{"formula": "SrZrO3", "sg": "Pnma", "case": "Hf substituting for Sr, 1 in 8", "xc": "rev-vdW-DF2", "calculated largest Eg near the Fermi energy [eV]": 4.134, "calculated E_gap (HOMO-LUMO) [eV]": 0.000}
{"formula": "trigonal Ti2Ni3CuAl2", "sg": "P3m1", "case": "Co_Ni (next to 3 Al, 1 Cu, 3 Ni and 4 Ti), 1 in 12", "xc": "DFT (r2SCAN)", "lattice parameter a [angstrom]": 4.016, "lattice constant c [angstrom]": 7.588, "mean dopant-site bond length (CN = 11) [angstrom]": 2.536, "volumetric strain based on volume per atom [%]": -0.072}
{"formula": "rhombohedral SrMg2Pt", "sg": "R3m", "case": "Au_Pt, 1 in 8", "xc": "DFT-PBEsol", "ΔE_sub [eV]": 0.40}
{"formula": "Rh3Co4", "sg": "R-3m", "xc": "r2SCAN+rVV10", "mean atomic volume [A^3/atom]": 12.3}
{"formula": "tetragonal Cd2SSe", "sg": "P-4m2", "case": "Br_Se, 1 in 8", "xc": "DFT-PBEsol", "ΔE_sub [eV]": 0.44}
{"formula": "ErPdBi", "sg": "F-43m", "xc": "HSE12s", "calculated VBM–CBM gap [eV]": 0.00}
{"formula": "Mn2CoSn", "sg": "F-43m", "xc": "AM05", "remark": "doubtful", "DOS near EF (about ±0.4 eV) [states/eV per atom]": 1.005, "DOS spin polarization near EF [%]": 48.64, "max. atomic spin moment ms [μ_B]": 2.954}
{"formula": "triclinic Fe3Al2Si3", "sg": "P-1", "case": "Sb_Al (15-fold site), 1 in 8", "xc": "DFT (r2SCAN)", "remark": "doubtful", "lattice parameter a [angstrom]": 4.603, "lattice parameter b [angstrom]": 6.335, "lattice constant c [angstrom]": 7.464, "mean dopant-site bond length (CN = 15) [angstrom]": 2.845, "volumetric strain based on volume per atom [%]": 2.846}